DFT results

Calculations on Ag2ZnSiTeS3 (Cm) with r2SCAN yield a ΔH_f of -0.47 eV per atom. With r²SCAN+rVV10, we obtain for InGaSeS (P-3m1) a ΔH_f of -0.67 eV per atom.